Calculated properties

A neutral C interstitial in Ta8Mo [I4/mmm] (27-atom cell, from the pure elements) was studied in rev-vdW-DF2 (remark: doubtful: it includes the strain energy of another functional's geometry), where its formation energy equals -1.0 eV.
Within r2SCAN meta-GGA, orthorhombic Sc4Sb2PS [Cmmm] is found to have a transverse speed of sound in a polycrystal of 3.337 km/s and an elastic Debye temperature of 392.4 K.
Within HSE06+BSE, rhombohedral Hg4Sr3ZnO8 [R-3m] is found to have a binding energy of the lowest direct exciton of 0.834 eV and a refractive index at 589 nm with excitons of 2.121.
the hexagonal Ba2Cu6P3 (10-10) surface [P-62m] (20.0 Å film) was studied in DFT (PBEsol) (remark: doubtful: the cells may differ in a second way, such as a distortion that only some of them made, so their differences needn't come from the stated change), where its density of states within about 0.2 eV of the Fermi level equals 0.248 states/eV per atom.
In substituting for Pt (next to 3 Se and 3 Te) in Pt5Se6Te4 [P-3m1] (1 in 20) was studied in DFT-LDA (remark: doubtful: it includes the strain energy of another functional's geometry), where its substitution energy equals 0.3 eV.
Within HSE06 hybrid DFT, neutral antisite tellurium on the indium sublattice in tetragonal KInTe2 [I4/mcm] (32-atom cell, from the pure elements) (remark: doubtful: it includes the strain energy of another functional's geometry) is found to have a formation energy of 2.8 eV.
the orthorhombic FePt3Cu2 (010) surface [Cmmm] (11.7 Å film) was studied in r2SCAN meta-GGA, where its surface energy equals 2.1 J/m2.
the trigonal RuCo2Ag (11-20) surface [P3m1] (7.9 Å film) was studied in r²SCAN+rVV10, where its density of states within about 0.2 eV of the Fermi level equals 0.766 states/eV per atom, its spin polarisation near the Fermi level equals -36.44 % and its largest spin moment on one atom equals 2.136 μB.
Within SG4, SnGeSSe [Pmmn] (remark: doubtful: it includes the strain energy of another functional's geometry) is found to have a formation energy of -0.3 eV/atom.
the tetragonal Hf5Ru4Zn (110) surface [P4/mmm] (9.1 Å film) was studied in r²SCAN+SOC, where its work function equals 4.4 eV.
A film with its surfaces parallel to the (0001) planes of Mg2Sc3Pd4 (about 9 Å thick (on the ordered crystal's own axes)) was studied in DFT (PBEsol), where its density of states within about 0.2 eV of the Fermi level equals 0.708 states/eV per atom.
triclinic KMgCuS2 [P-1] was studied in HSE06 hybrid DFT, where its theoretical widest gap near the Fermi level equals 3.685 eV and its theoretical gap between filled and empty levels equals 3.685 eV.
Within r²SCAN+D3(BJ), a neutral S vacancy (site 2 of 6) in TaWS3Se [Pm] (24-atom cell) is found to have a density of states within about 0.4 eV of the Fermi level of 0.326 states/eV per atom.
Within MS-PBEl, the rhombohedral BaAgZn2 (11-20) surface [R-3m] (4.5 Å film) is found to have a work function of 2.7 eV.
In substituting for Hf in a sheet of HfSHBr (1 in 9) was studied in TASK (remark: doubtful), where its net spin moment of the cell equals 0.500 μB and its largest spin moment on one atom equals 0.036 μB.
A neutral Sn-on-Cu antisite (next to 1 Au, 2 Cu and 5 Sn) in AuCu6Sn5 [Pm] (24-atom cell, from the pure elements) was studied in DFT (PBEsol), where its formation energy equals 0.5 eV.